First-principles data

Task: estimate the r²SCAN on r²SCAN+rVV10 geometries result for a surface Mo atom (bonded to H, O and 10 Mo, and to S of the adsorbate; 1.1 Å below the adsorbate-free surface's top heavy atom) beside reacted MeSH (split into CH3S (on Mo) and H (on Mo)) on Mo(110)-(2×1) with 0.5 ML of O in threefold hollow sites (0.89 nm⁻² coverage) (remark: other products may be lower).
Answer: Bader charge of Mo (ground state) 0.65 e and Bader charge of Mo (with the core hole, counting its charge) 0.18 e